First-principles data

Si(001)-(2×1):H, reaction Ga(CH3)3(g) + H* → Ga(CH3)2* + CH4(g) (exchange with a surface group; the two bonds swap partners) at a surface Si atom, lateral cell size 2.36 nm² by r²SCAN+rVV10 => TS bond length of the new Ga-Si bond 2.69 Å, TS bond length of the new C-H bond 1.57 Å, TS bond length of the scissile Ga-C bond 2.18 Å, TS bond length of the scissile Si-H bond 1.86 Å, imaginary wavenumber of the transition state (lower limit) 1146 cm⁻¹
reaction Ru(Me-amd)* → Ru* + Me-amd* on Ru(0001), Me-amd: N,N'-dimethylacetamidinate by optB88-vdW//rev-vdW-DF2 (remark: this method puts whole depositions too far uphill) => surface reaction energy ΔE, each adsorbate in its own cell -0.20 eV
gaseous Ga(AsH3)⁻, triplet, anion of: (arsine)gallium by B2GP-PLYP-D3(BJ)//ωB97X-D3(BJ) (remark: the singlet is spin-contaminated, so the true gap is probably about twice this) => E(singlet) − E(triplet) 0.13 eV
zinc-blende GaAs, point defect V_Ga, charge -2, spin 1/2, about C3v symmetry, nucleus: As with 3 Ga at 2.45 to 2.46 Å, with the most spin by DD-PBE0 on HSE06 geometries (remark: sensitive to the k-mesh) => integrated spin magnetization in the atom's Voronoi volume 0.423 electrons
bare GaN(10-10), S atom (in SH; bonded to H, and to Ga of the surface) of reacted H2S (split into SH (on Ga) and H (on N)), coverage 1.01 per nm² by r²SCAN+rVV10 (remark: other products may be lower) => d(S–H) 1.35 Å, S–Ga bond length to the surface 2.23 Å, z coordinate relative to the highest non-hydrogen atom of the slab without adsorbate 2.2 Å
V2B3 [Cmcm], grain-boundary-free, perfectly rough surfaces (p = 0), orientationally averaged by RPBE + a Boltzmann size-effect model (remark: not checked against measurements; its bulk resistivity comes from a calculation that missed its lab check) => 295 K resistivity of a 5 nm-thick film 24.4 micro-ohm cm, 295 K resistivity of a 10 nm-thick film 19.1 micro-ohm cm, 295 K resistivity of a 20 nm-thick film 16.3 micro-ohm cm, 295 K resistivity of a 50 nm-thick film 14.7 micro-ohm cm
OH-terminated amorphous TiO2 (4.1 OH nm⁻²), reaction O-H* + HfCpCl3 → O-Hf(C5H5)Cl2* + HCl (HfCpCl3 = trichloro(cyclopentadienyl)hafnium), slab cell with a surface area of 1.46 nm² by HSE06-D3(BJ)//r²SCAN+rVV10 (remark: not checked against measurements; one patch of a glass that a learned potential made) => reaction energy to the adsorbed products, relative to the separated reactants -1.50 eV, ΔE_rxn (separated reactants → separated products) -1.00 eV, desorption energy of the gaseous by-product 0.50 eV
YF3(010) facet, reaction Y* + 3 F* + 3 SiH4(g) → Y vacancy + YH3(g) + 3 SiH3F(g) at a top Y atom (originally bonded to 8 F), A = 1.66 nm² per surface cell by ωB97M-V//r²SCAN+rVV10 (remark: r2SCAN+rVV10 missed its lab check on which materials etch) => total reaction energy per atom removed 10.46 eV
gas-phase dissociative electron attachment e⁻ + AlMeI2 → AlMeI + I⁻ by B2GP-PLYP-D3(BJ)//ωB97X-D3(BJ) (remark: not checked against measurements) => reaction threshold energy from thermochemistry at 0 K 0.62 eV
clean Si(001)-2×1, with one C atom just under the site, reaction PH3(g) → PH2* + H* (dissociative adsorption) at the two atoms of one dimer (bare Si and bare Si), 2.36 nm² cell by HSE06-D3(BJ)//r²SCAN+rVV10 (remark: not checked against measurements) => E_rxn (product vs. separated reactants) -2.65 eV
neutral Si–N hydrolysis of Si(NH2)F2-N(SiH3)2 (Si3N4 cluster model) in water, pure water, 3 explicit water molecules added, via the associative pathway by LC-ωPBE-D3(BJ)/SMD//B3LYP-D4 (remark: this method missed its lab check; probably overstates the barrier, as another protonated group would leave first; ωB97M-V's Si-N barriers are far below those from measured etch rates) => overall free-energy barrier ΔG‡ (25 °C, largest climb from the reactants or any earlier minimum) 45.8 kJ mol⁻¹, decadic logarithm of the Eyring–Polanyi rate per bond in s⁻¹ at 25 °C in neat water 4.8
InGaZnO4 (amorphous, quench rate = 270 K/ps), nearest metal to an H on metal at interstitial H (charge -1) by HSE06 ΔSCF on r²SCAN geometries (remark: not checked against measurements; a learned potential made the glass; without the cell's charged background, about 0.2 eV higher per unit of positive charge; some sites include a lasting rearrangement of the glass; most sites probably have a lower form) => In 3d XPS binding-energy shift from the element's average in the defect-free film (lowest of 6 sites occupied by In) -0.71 eV, In 3d BE shift vs. the defect-free film's In mean (highest of 6 sites occupied by In) 0.21 eV
atomic H adsorbed on Si-terminated tetragonal MoSi2(112) precovered with 7.3 O per nm², 1.24 nm² cell by rev-vdW-DF2 (remark: this method missed its lab check on clean surfaces; the surface itself rearranges; the layer rearranges into a lower form than its reference; the layer has a lower arrangement that the search missed; may include a further rebuilding of the surface) => E_f [reference species: H2(g)] -0.48 eV, weakening of adsorption relative to the clean surface (positive if weaker) 0.04 eV
gas-phase dipolar dissociation e⁻ + BrCl → Br⁺ + Cl⁻ + e⁻ by ωB97M-V//ωB97X-D3(BJ) (remark: not checked against measurements) => reaction threshold energy from thermochemistry at 0 K 10.28 eV
gas-phase silylation Si(CH3)3(N(CH3)2) + Si2H6 → CH3Si(CH3)2SiH3 + SiH3N(CH3)2 by transition-state theory with Eckart tunneling on PBE0-D3(BJ)//ωB97X-D3(BJ) (remark: not checked against measurements) => log10(k∞/cm³ molecule⁻¹ s⁻¹) at 100 °C -40.5, log10(k∞/cm³ molecule⁻¹ s⁻¹) at 200 °C -35.4, log10(k∞/cm³ molecule⁻¹ s⁻¹) at 300 °C -32.0, log10(k∞/cm³ molecule⁻¹ s⁻¹) at 400 °C -29.6
step in which adsorbed MoF5 and adsorbed Zn react to give adsorbed MoF4 and adsorbed ZnF on Mo(110) by harmonic transition-state theory on r²SCAN+rVV10//rev-vdW-DF2 (remark: the same calculation in rev-vdW-DF2 missed its lab check on barriers; only an estimate, as no saddle converged) => log10(kf/s⁻¹) at 200 °C, per site at unit coverages 7.7, log10(kf/s⁻¹) at 300 °C, per site at unit coverages 8.5, log10(kf/s⁻¹) at 400 °C, per site at unit coverages 9.1, common logarithm of the rate constant of the back reaction in s⁻¹ per site, at 300 °C and unit coverages 6.2